Simulation summary

BaZnBO3F in P-6 was studied in r2SCAN (on a learned potential's structures, which DFT didn't relax again where its forces were small, with any size correction from that potential's own relaxations), where its migration barrier for interstitial H along the easiest path equals 1.117 eV.
Within r2SCAN (on a learned potential's structures, which DFT didn't relax again where its forces were small, with any size correction from that potential's own relaxations), Sc2TiO5 in Cmc21 is found to have a migration barrier for interstitial H along the easiest path of 0.379 eV.
ZnLa2O4 in P4_2/ncm (ion: H, by: interstitial, directions: 1) was studied in r2SCAN (on a learned potential's structures, which DFT didn't relax again where its forces were small, with any size correction from that potential's own relaxations) (remark: here with no correction for the supercell's size), where its migration barrier for interstitial H along the easiest path equals 0.685 eV.
Within r2SCAN+U (on a learned potential's structures, which DFT didn't relax again where its forces were small, with any size correction from that potential's own relaxations), MnMg3O4 in R-3m (ion: H, by: interstitial, directions: 1) is found to have a migration barrier for interstitial H along the easiest path of 0.319 eV.
Within r2SCAN (on a learned potential's structures, which DFT didn't relax again where its forces were small, with any size correction from that potential's own relaxations), BeCaO2 in P2_12_12_1 (ion: H, by: interstitial, directions: 1) is found to have a migration barrier for interstitial H along the easiest path of 0.391 eV.
Mo4Sm2BaO16 in C2/c was studied in r2SCAN (on a learned potential's structures, which DFT didn't relax again where its forces were small, with any size correction from that potential's own relaxations), where its migration barrier for interstitial H along the easiest path equals 0.447 eV.
MoTbO4Cl in C2/m was studied in r2SCAN (on a learned potential's structures, which DFT didn't relax again where its forces were small, with any size correction from that potential's own relaxations), where its migration barrier for interstitial H along the easiest path equals 0.421 eV.
Within r2SCAN (on a learned potential's structures, which DFT didn't relax again where its forces were small, with any size correction from that potential's own relaxations), wolframite InTaO4 in P2/c is found to have a migration barrier for interstitial H along the easiest path of 0.824 eV.